Simulation summary

La2C2N4ClF in Pm
functional: HSE06 hybrid DFT
calculated bandgap energy: 4.50 eV

CsKSeF6 in P312, neutral H interstitial, 27-atom cell, from the pure elements
functional: r2SCAN meta-GGA
remark: doubtful
defect formation energy: 2.26 eV

Fe3B2(101) surface in P4/mbm, 7.5 Å thick layer
functional: DFT (PBEsol)
workfunction: 4.63 eV

Nb2ScSi2(100) surface in P4/mbm, 10.3 Å thick layer
functional: DFT (PBEsol)
workfunction: 3.95 eV

W3MoGe2Si6 in C2/m, neutral Si vacancy (next to 3 Ge, 2 Si and 5 W), 36-atom cell, from the pure elements
functional: HSE06 hybrid DFT
remark: doubtful: it includes the strain energy of another functional's geometry
defect formation energy: 2.78 eV

Al12WNb2Ti in Cmm2, neutral vacancy on the Nb sublattice (site 2 of 2), pure-element reservoirs, 48-atom supercell
functional: r2SCAN+rVV10
defect formation energy: 2.76 eV

In2Ru2LaB in P4/mmm, neutral vacancy on the Ru sublattice, pure-element reservoirs, 24-atom supercell
functional: DFT (PBEsol)
defect formation energy: 1.66 eV

Ag4ScY in P4/mmm
functional: r2SCAN meta-GGA
ΔH_f: -0.30 eV/atom

WZr2Si2 in P4/mbm, neutral vacancy on the W sublattice, pure-element reservoirs, 30-atom supercell
functional: r2SCAN meta-GGA
defect formation energy: 2.03 eV

1T-HfTe2 in P-3m1, Sn substituting for Hf, 1 in 9
functional: r2SCAN meta-GGA
remark: doubtful: it includes the strain energy of another functional's geometry
substitutional energy: 2.93 eV

AlGa2N2P(100) surface in Imm2, 5.1 Å thick layer
functional: r2SCAN+SOC
remark: doubtful: it includes the strain energy of another functional's geometry
surface energy σ: 1.25 J/m²

Sc3Ni8Sn in Cm, neutral Sc-on-Ni antisite (site 2 of 4), 36-atom cell, from the pure elements
functional: DFT-LDA
remark: doubtful: it includes the strain energy of another functional's geometry
defect formation energy: 0.72 eV

AgCu2VSe4 in P-42m, neutral Ag-on-Cu antisite, 32-atom cell, from the pure elements
functional: HSE06 hybrid DFT
remark: doubtful: it includes the strain energy of another functional's geometry
defect formation energy: 0.77 eV

CuNiCo in P4mm, neutral vacancy on the Co sublattice (next to 4 Co and 8 Cu), pure-element reservoirs, 54-atom supercell
functional: PET-OMat-S (machine-learned potential)
defect formation energy: 0.99 eV

OsAl in Pm-3m, (110) surface, 12.7 Å film
functional: DFT (PBEsol)
density of states N(E) averaged over approximately E_F ± 0.2 eV: 0.878 states/eV per atom

Cu3Au-type Cu3Pt, Y-on-Pt substitution, 1-in-8 replacement
functional: r2SCAN meta-GGA
substitutional energy: 0.89 eV

BaZn2Al5 in Immm, (010) surface, 11.0 Å film
functional: r2SCAN meta-GGA
calculated bandgap energy: 0.00 eV

CuSr, (11-20) slab, ≈8 Å thick, Cu → Li substitution at the outermost Cu sites
functional: HSEsol
workfunction: 2.97 eV

Y3Ge2 in P4/mbm, (101) surface, 7.3 Å film
functional: PET-OMat-S (machine-learned potential)
surface energy σ: 1.21 J/m²

Ta2CrFe in Pm-3m
functional: DFT (PBEsol)
atomic volume: 14.0 A^3/atom

Mg5Rh4Ga2 in P-1, neutral Ga vacancy, 33-atom cell
functional: DFT (PBEsol)
density of states N(E) averaged over approximately E_F ± 0.4 eV: 0.334 states/eV per atom

skutterudite Ru4LaAs12, Ir-on-Ru substitution, 1-in-8 replacement
functional: rev-vdW-DF2
density of states N(E) averaged over approximately E_F ± 0.4 eV: 0.375 states/eV per atom

Co4SrBaO6 in C2/m
functional: DFT (PBEsol)
remark: doubtful: it relaxed to a cell whose proportions differ from the given one's by over 8%
calculated bandgap energy: 0.00 eV

SnHgCu2S2Se2 in P1
functional: r2SCAN meta-GGA
ΔH_f: -0.35 eV/atom

Bi2In3Ca(001) surface in C2/c, 8.9 Å thick layer
functional: DFT (PBEsol)
remark: doubtful: the cells may differ in a second way, such as a distortion that only some of them made, so their differences needn't come from the stated change
workfunction: 3.92 eV

Mg2LaZn4 in I4/mmm, (100) surface, 3.5 Å film
functional: DFT (PBEsol)
density of states N(E) averaged over approximately E_F ± 0.2 eV: 0.907 states/eV per atom

Hf6Ga2N in P-3m1
functional: PET-OMAD-S (machine-learned potential)
atomic volume: 17.8 A^3/atom

Ti3HfC2N2(110) surface in P4mm, 10.9 Å thick layer
functional: r2SCAN meta-GGA
density of states N(E) averaged over approximately E_F ± 0.2 eV: 0.267 states/eV per atom

lanthanum diselenide in Immm
functional: r2SCAN meta-GGA
ΔH_f: -1.98 eV/atom

AuAsTe in C2/m, (100) surface, 5.7 Å film
functional: r2SCAN meta-GGA
ionization energy: 4.94 eV

Bi5Sb3S12 in Pm
functional: HSE06+D3
calculated bandgap energy: 1.92 eV

Ni3Pt5Fe2 in P4/mmm
functional: HSE12s
density of states N(E) averaged over approximately E_F ± 0.4 eV: 0.265 states/eV per atom
spin polarization near E_F: -29.40 %
largest local spin magnetic moment μ_spin: 3.606 Bohr magnetons